Calculated properties

r2SCAN gives Cu3VTeS3 [R3m] an energy offset between the first and second valence bands of 0.00 eV.
r2SCAN+rVV10 gives GaCdBrCl₄ [C2/m, no. 12] an energy offset between the first and second valence bands of 0.04 eV.
r2SCAN+rVV10 predicts that Ba₃GeSe₄ [Pmn2₁, no. 31] has an energy offset between the first and second valence bands of 0.00 eV.
r2SCAN gives UO₁₀H₂S₂ [P2₁/c, no. 14] an energy offset between the first and second valence bands of 0.00 eV.
r2SCAN+rVV10 gives K2Mg2SbP [P4mm] an energy offset between the first and second valence bands of 0.00 eV.
r2SCAN predicts that Sn6NbOF15 [Cc] has an energy offset between the first and second valence bands of 0.10 eV.
r2SCAN+rVV10 predicts that C₁₄H₁₁ClN₂OS [P1̄, no. 2] has an energy offset between the first and second valence bands of 0.09 eV.
r2SCAN+rVV10 predicts that Ca2Ga2O2Se3 [P-3m1] has an energy offset between the first and second valence bands of 0.00 eV.
r2SCAN+rVV10 predicts that C14H18N2S6 [P-1] has an energy offset between the first and second valence bands of 0.17 eV.
r2SCAN+rVV10 gives C₉H₁₆N₃O₅P [P1̄, no. 2] an energy offset between the first and second valence bands of 0.00 eV.
r2SCAN+rVV10 gives AuBaKS₂ [P2/c, no. 13] an energy offset between the first and second valence bands of 0.00 eV.
r2SCAN+rVV10 gives SnBrCl [Pnma, no. 62] an energy offset between the first and second valence bands of 0.00 eV.
r2SCAN+rVV10 gives AcCl₃ [P6₃/m, no. 176] an energy offset between the first and second valence bands of 0.00 eV.
r2SCAN gives Be₂ZnBaO₄ [P6̄2c, no. 190] an energy offset between the first and second valence bands of 0.00 eV.
r2SCAN+rVV10 predicts that AuAg₂FrS₂ [C2/m, no. 12] has an energy offset between the first and second valence bands of 0.21 eV.
r2SCAN gives ScBi₂YO₆ [R3, no. 146] an energy offset between the first and second valence bands of 0.01 eV.